| Crystal | System | Functional | Remark | Longitudinal acoustic velocity along c (open circuit) [km/s] |
|---|---|---|---|---|
| wurtzite AlN with Zn on 12.5% of the cation sites and compensating vacancies on 4.17% of the N sites | stress-free, one quasi-random Al42Zn6N46 cell | r2SCAN meta-GGA | - | 10.07 |
| wurtzite AlN with Sc on 8.33% of the cation sites | (0001) film at -1% biaxial strain, one quasi-random Al44Sc4N48 cell | DFT (PBEsol) | not checked against measurements | 10.37 |
| wurtzite AlN co-doped with Ca (4.17% of cation sites) and Sn (4.17% of cation sites) | stress-free, one quasi-random Al44Ca2Sn2N48 cell | r2SCAN+rVV10 | - | 10.36 |
| wurtzite AlN with Mg on 25% of the cation sites and Ta on 12.5% of the cation sites | (0001) film at -3% biaxial strain, one quasi-random Al30Mg12Ta6N48 cell | DFT (PBEsol) | not checked against measurements | 8.25 |
| wurtzite Ga0.75Sc0.25N with In on 4.17% of the cation sites | stress-free, one quasi-random Ga34Sc12In2N48 cell | HSE06 hybrid DFT | not checked against measurements | 7.30 |
| wz-ZnO with Mg on 50% of all cation sites, added plane by plane to adjacent (0001) layers | stress-free, Zn24Mg24O48 cell | DFT-LDA | not checked against measurements | 7.08 |
| Ga-substituted wurtzite Al0.75Sc0.25N (16.7% cation-site substitution) | (0001) film at +3% biaxial strain, one quasi-random Al28Sc12Ga8N48 cell | DFT-LDA | not checked against measurements | 8.15 |
| wurtzite GaN co-doped with Ca (25% of cation sites) and Hf (25% of cation sites) | stress-free, one quasi-random Ga24Ca12Hf12N48 cell | r2SCAN meta-GGA | not checked against measurements | 5.52 |
| wurtzite GaN with Gd on 33.3% of the cation sites | (0001) film at +3% biaxial strain, one quasi-random Ga32Gd16N48 cell | DFT-LDA | not checked against measurements | 5.82 |
| B-substituted wurtzite Ga0.75Sc0.25N (12.5% cation-site substitution) | stress-free, one quasi-random Ga30Sc12B6N48 cell | DFT-LDA | not checked against measurements | 7.36 |
| wurtzite AlN co-doped with Zn (8.33% of cation sites) and Hf (8.33% of cation sites) | stress-free, one quasi-random Al40Zn4Hf4N48 cell | DFT (PBEsol) | - | 8.72 |
| wurtzite ZnO co-doped with Li (16.7% of cation sites) and In (16.7% of cation sites) | stress-free, one quasi-random Zn32Li8In8O48 cell | HSE06 hybrid DFT | not checked against measurements | 5.15 |
| wurtzite GaN with Sc on 25% of the cation sites | (0001) film at -2% biaxial strain, one quasi-random Ga36Sc12N48 cell | DFT-LDA | not checked against measurements | 7.63 |
| wurtzite ZnO with Cd on 4.17% of the cation sites | stress-free, one quasi-random Zn46Cd2O48 cell | HSE06 hybrid DFT | not checked against measurements | 6.35 |
| Mg-substituted wurtzite ZnO (66.7% cation-site substitution) | stress-free, one quasi-random Mg32Zn16O48 cell | HSE06 hybrid DFT | not checked against measurements | 7.39 |
| wurtzite AlN with Mg on 4.17% of the cation sites and Ge on 4.17% of the cation sites | stress-free, one quasi-random Al44Mg2Ge2N48 cell | DFT-LDA | - | 10.68 |
| Hf,C-codoped wurtzite Al0.67Sc0.33N with 2.08% of the cation sites occupied by Hf and 2.08% of the anion sites by C | stress-free, one quasi-random Al31Sc16HfCN47 cell | r2SCAN+rVV10 | - | 8.49 |
| wurtzite AlN co-doped with Ca (8.33% of cation sites) and Ti (8.33% of cation sites) | (0001) film at +2% biaxial strain, one quasi-random Al40Ca4Ti4N48 cell | r2SCAN+rVV10 | not checked against measurements | 9.51 |
| In-substituted wurtzite AlN (33.3% cation-site substitution) | (0001) film at +2% biaxial strain, one quasi-random Al32In16N48 cell | r2SCAN+rVV10 | not checked against measurements | 8.13 |
| wurtzite Al0.75Sc0.25N doped with Si (18.8% of cation sites), charge-compensated by cation vacancies (6.25% of cation sites) | stress-free, one quasi-random Al24Sc12Si9N48 cell | DFT-LDA | - | 8.60 |
| wurtzite-type AlN with scandium on 25% of the cation sites, segregated to every second (0001) plane | stress-free, Al36Sc12N48 cell | HSE06 hybrid DFT | - | 9.55 |
| wurtzite AlN with Lu on 16.7% of the cation sites | (0001) film at -3% biaxial strain, one quasi-random Al40Lu8N48 cell | r2SCAN+rVV10 | not checked against measurements | 8.68 |
| wurtzite GaN with 18.8% Zn on the cation sublattice compensated by V_N on 6.25% of N sites | stress-free, one quasi-random Ga39Zn9N45 cell | DFT-LDA | not checked against measurements; the gap is narrow, which makes responses unsure | 7.40 |
| wz-AlN:La (25 at.% of cations) with La in unbroken [0001] columns | stress-free, Al36La12N48 cell | r2SCAN meta-GGA | - | 8.38 |